First-principles data

a-InGaZnO4 at a low density of 4.75 g/cm³, In atom (bonded to 5 O at 2.04 to 2.23 Å) (the lower in coupling of 2 such), defect-free, quenched sample 8
functional: r2SCAN with semicore states
remark: such values missed their lab check, which had only other elements; a learned potential made the glass
¹¹⁵In C_Q: -328 MHz

α-quartz SiO2, Zn_Si center, charge -1, spin 1/2, about C2 symmetry, nucleus: Si with 4 O at 1.59 to 1.63 Å, 1.59 Å from the atom with the most spin, mean of 2 alike
functional: HSE
atomic spin population (Voronoi partitioning): 0.001 electrons
site-projected net spin of s character (PAW sphere): -0.001 electrons
l = 1 component of the spin population in the atom's PAW sphere: -0.001 electrons
integrated d spin density inside the atomic PAW sphere: 0.002 electrons